YbAgBi (space group P63mc) / r²SCAN+rVV10 / states at the Fermi level: 0.18 per eV per atom
Pd6GaAl (space group P4/mmm) / r²SCAN / states at the Fermi level: 0.77 per eV per atom